First-principles data

crystal, case, functional, remark, d_max(Al-C) within the adsorbate [Å]
Al(CH3)3 adsorbed on Al-terminated γ-TiAl(110) precovered with 4.4 N(CH3)2 per nm², 1.37 nm² cell, rev-vdW-DF2, an adsorbed state may be short-lived; it may split as it lands, 1.98